Computed values

* cubic PrPdSb (F-43m): DFT (r2SCAN) (remark: 4f moments left out) net magnetic moment μ 0.0 μ_B/atom